DFT results

1. rutile germania (space group P4₂/mnm), missing germanium atom complexed with antimony substituting for germanium, charge -2, spin 1/2, about C1 symmetry, nucleus: O with 3 Ge at 1.86 to 1.92 Å, 2.56 Å from the atom with the most spin: HSE06 principal component of A(¹⁷O) with the smallest absolute value -0.05 MHz, intermediate-magnitude principal value of the ¹⁷O hyperfine tensor -0.40 MHz, ¹⁷O principal hyperfine coupling constant (largest in magnitude) -12.6 MHz, core spin-polarisation contribution to A_iso(¹⁷O) 2.98 MHz
2. anatase titania, cobalt substituting for titanium, charge -2, spin 3/2, about C2 symmetry, nucleus: O with 2 Ti at 1.83 to 1.92 Å and 1 Co at 2.02 Å, 2.02 Å from the atom with the most spin, mean of 2 alike: HSE06 principal component of A(¹⁷O) with the smallest absolute value -11.9 MHz, intermediate-magnitude principal value of the ¹⁷O hyperfine tensor -13.2 MHz, ¹⁷O principal hyperfine coupling constant (largest in magnitude) -17.4 MHz, core spin-polarisation contribution to A_iso(¹⁷O) 0.99 MHz
3. HZO (space group Pc), carbon substituting for oxygen complexed with aluminum substituting for zirconium, polar orthorhombic phase, Hf and Zr in alternate (001) planes, charge 0, spin 1/2, on the O site with 1 Hf and 2 Zr at a mean 2.11 Å, about C1 symmetry, nucleus: O with 1 C at 1.48 Å, 1 Zr at 2.11 Å and 2 Hf at 2.21 to 2.84 Å, 1.48 Å from the atom with the most spin: HSE06 principal component of A(¹⁷O) with the smallest absolute value 4.42 MHz, intermediate-magnitude principal value of the ¹⁷O hyperfine tensor 6.47 MHz, ¹⁷O principal hyperfine coupling constant (largest in magnitude) -26.3 MHz, core spin-polarisation contribution to A_iso(¹⁷O) 7.27 MHz
4. cubic yttria, hydrogen in an interstitial position complexed with hydrogen in an interstitial position, charge -1, spin 1/2, about C3 symmetry, nucleus: O with 4 Y at 2.25 to 2.31 Å and 1 H at 2.53 Å, 2.53 Å from the atom with the most spin, mean of 3 alike: HSE06 (remark: this charge is never the stable one) principal component of A(¹⁷O) with the smallest absolute value -4.55 MHz, intermediate-magnitude principal value of the ¹⁷O hyperfine tensor -4.63 MHz, ¹⁷O principal hyperfine coupling constant (largest in magnitude) -27.5 MHz, core spin-polarisation contribution to A_iso(¹⁷O) 6.30 MHz
5. alpha-aluminum oxide, gallium substituting for aluminum complexed with gallium substituting for aluminum, charge -1, spin 1/2, about C1 symmetry, nucleus: O with 2 Al at 1.79 to 1.86 Å and 2 Ga at 1.99 to 2.00 Å, 2.0 Å from the atom with the most spin: HSE06 (remark: this charge is never the stable one) principal component of A(¹⁷O) with the smallest absolute value -170 MHz, intermediate-magnitude principal value of the ¹⁷O hyperfine tensor -170 MHz, ¹⁷O principal hyperfine coupling constant (largest in magnitude) -218 MHz, core spin-polarisation contribution to A_iso(¹⁷O) 10.0 MHz
6. monoclinic zirconium dioxide (space group P2₁/c), fluorine in an interstitial position complexed with aluminum substituting for zirconium, charge -1, spin 1/2, about C1 symmetry, nucleus: O with 3 Zr at 2.06 to 2.15 Å, 2.49 Å from the atom with the most spin: HSE06 (remark: this charge is never the stable one) principal component of A(¹⁷O) with the smallest absolute value -0.47 MHz, intermediate-magnitude principal value of the ¹⁷O hyperfine tensor -0.62 MHz, ¹⁷O principal hyperfine coupling constant (largest in magnitude) -18.5 MHz, core spin-polarisation contribution to A_iso(¹⁷O) 4.78 MHz
7. β-Ga2O3 (space group C2/m), S on O's site, charge +3, spin 1/2, on the O site with 3 Ga at a mean 1.91 Å, about C1 symmetry, nucleus: O with 3 Ga at 1.80 to 1.95 Å, 2.96 Å from the atom with the most spin: HSE06 (remark: this charge is never the stable one) principal component of A(¹⁷O) with the smallest absolute value -0.81 MHz, intermediate-magnitude principal value of the ¹⁷O hyperfine tensor -1.01 MHz, ¹⁷O principal hyperfine coupling constant (largest in magnitude) -19.0 MHz, core spin-polarisation contribution to A_iso(¹⁷O) 4.84 MHz
8. tetragonal STO, iridium substituting for titanium, charge 0, spin 1/2, about C1 symmetry, nucleus: O with 2 Ti at 1.88 to 2.03 Å and 2 Sr at 2.67 to 2.69 Å, 4.44 Å from the atom with the most spin: HSE06 (remark: some of the distortion may be the host's own) principal component of A(¹⁷O) with the smallest absolute value 0.32 MHz, intermediate-magnitude principal value of the ¹⁷O hyperfine tensor 0.34 MHz, ¹⁷O principal hyperfine coupling constant (largest in magnitude) -3.25 MHz, core spin-polarisation contribution to A_iso(¹⁷O) 0.92 MHz
9. m-hafnia, tungsten substituting for hafnium complexed with magnesium substituting for hafnium, charge -2, spin 1, about C1 symmetry, nucleus: O with 2 Hf at 2.04 to 2.09 Å and 1 W at 2.06 Å, 2.06 Å from the atom with the most spin: HSE06 principal component of A(¹⁷O) with the smallest absolute value 2.90 MHz, intermediate-magnitude principal value of the ¹⁷O hyperfine tensor -3.24 MHz, ¹⁷O principal hyperfine coupling constant (largest in magnitude) 7.46 MHz, core spin-polarisation contribution to A_iso(¹⁷O) 2.19 MHz
10. A-type lanthana, silicon substituting for lanthanum complexed with nitrogen substituting for oxygen, charge +1, spin 1/2, on the O site with 6 La at a mean 2.73 Å, about Cs symmetry, nucleus: O with 4 La at 2.35 to 2.49 Å, 4.73 Å from the atom with the most spin: HSE06 (remark: this charge is never the stable one) principal component of A(¹⁷O) with the smallest absolute value -6.03 MHz, intermediate-magnitude principal value of the ¹⁷O hyperfine tensor -6.07 MHz, ¹⁷O principal hyperfine coupling constant (largest in magnitude) -15.5 MHz, core spin-polarisation contribution to A_iso(¹⁷O) 2.53 MHz
11. zirconium orthosilicate (space group I4₁/amd), hydrogen in an interstitial position complexed with aluminum substituting for silicon, charge -1, spin 1/2, about C1 symmetry, nucleus: O with 1 Si at 1.61 Å and 2 Zr at 2.17 to 2.19 Å, 2.17 Å from the atom with the most spin: HSE06 (remark: this charge is never the stable one) principal component of A(¹⁷O) with the smallest absolute value 1.02 MHz, intermediate-magnitude principal value of the ¹⁷O hyperfine tensor 7.01 MHz, ¹⁷O principal hyperfine coupling constant (largest in magnitude) 7.52 MHz, core spin-polarisation contribution to A_iso(¹⁷O) 0.80 MHz
12. HfSiO4 (space group I41/amd), Y on Hf's site next to interstitial H, charge +1, spin 1/2, about C1 symmetry, nucleus: O with 1 Si at 1.66 Å and 2 Hf at 2.20 to 2.26 Å, 2.43 Å from the atom with the most spin: HSE06 principal component of A(¹⁷O) with the smallest absolute value 7.59 MHz, intermediate-magnitude principal value of the ¹⁷O hyperfine tensor 8.71 MHz, ¹⁷O principal hyperfine coupling constant (largest in magnitude) -137 MHz, core spin-polarisation contribution to A_iso(¹⁷O) 40.7 MHz